{"formula": "Gd2Ba3O7(101) surface", "sg": "I4/mmm, no. 139", "case": "Ba termination above O and, on the other side, O termination above Ba", "xc": "DFT-r2SCAN", "surface energy γ̄ (mean of top and bottom surfaces) [J/m2]": 0.78, "mean direction-averaged surface stress (tensile positive) [N/m]": -0.4}